Calculated properties

With GGA-PBE, we obtain for Ni2GeSi in Pmc21 (-1% uniaxial strain along [010]) a near-Fermi-level density of states (DOS, window half-width ≈ 0.2 eV) of 0.292 states/eV per atom, a strain energy per atom of 0.437 meV atom⁻¹ and an axial stress under uniaxial loading (tensile positive) of -1.217 GPa.

With GGA-PBEsol, we obtain for rock-salt VC in Fm-3m (-1% biaxial strain in the (001) plane) (remark: without LO-TO splitting) a highest optical phonon frequency at Γ of 606 cm^-1.

With r²SCAN, we obtain for ordered In0.25Al0.75N in #8 (-1.5% uniaxial strain along [010]) a strain energy per atom of 2.483 meV atom⁻¹ and an axial stress under uniaxial loading (tensile positive) of -4.442 GPa.

With LDA, we obtain for Tl2NCl in Pmn21 a heat of formation of -0.06 eV/atom.

Calculations on BiNbO6Pb2 in #25 with MACE-MPA-0 (machine-learned potential) (remark: without LO-TO splitting) yield a highest optical phonon frequency at Γ of 814 cm^-1.

With HSE06, we obtain for a sheet of VSe2 a valence band maximum below the vacuum level of 6.24 eV.

Calculations on Co2Fe2YZr in #44 with GGA-PBE yield an atomic volume of 14.9 Å³ per atom.

Calculations on ordered Si0.5Ge0.5 in #225 (on the lattice of SiSn) with revPBE (remark: doubtful) yield an average vF of 13.03 10⁵ m/s.

Calculations on AsIn4N3 in #25 (at 5 GPa) with TPSS yield an atomic volume of 17.8 Å³ per atom.

With GGA-PBE, we obtain for O6Pb2TaY in #25 a heat of formation of -2.34 eV/atom.

Calculations on Al5As6In in #157 with GGA-PBEsol yield an atomic volume of 23.6 Å³ per atom.

With GGA-PBE, we obtain for Ge2HfNbSi2 in #5 (+1% uniaxial strain along [010], other dimensions held) a mean distance to the closest neighbouring atom of 2.645 Å, a smallest first-neighbour distance of hafnium of 2.684 Å and a distance from Hf to its farthest first-shell neighbor of 3.373 Å.

With GGA-PBE, we obtain for BaSnO2S in P4/mmm (at 1.5 GPa) (remark: doubtful) a near-Fermi-level density of states (DOS, window half-width ≈ 0.2 eV) of 0.086 states/eV per atom.

Calculations on GdGe4Ni9 in #140 with PBE+U yield an atomic volume of 13.2 Å³ per atom.

Calculations on MoN3TaW in #38 with PET-MAD-S 1.6 (machine-learned potential) yield a heat of formation of -0.65 eV/atom.

Calculations on ordered Hf0.5Zr0.5GeO4 in #82 with GGA-PBEsol (remark: doubtful) yield a direction-averaged hole mass mh (harmonic mean) of 1.441 m₀.